HgTi₂N₂ (P4mm, no. 99) (under 5 GPa) was studied in PBEsol, where its change in volume equals -4.895 %.
SrCaO2 (R-3m) (at 2 GPa) was studied in PBE, where its change in volume equals -2.026 %.
Al₂CO (aluminum monoxycarbide) (P6̄m2, no. 187) (under 9 GPa) was studied in PBEsol, where its change in volume equals -4.503 %.
Ag2CoAl (P4/mmm) (at 2 GPa) was studied in PBEsol, where its change in volume equals -1.294 %.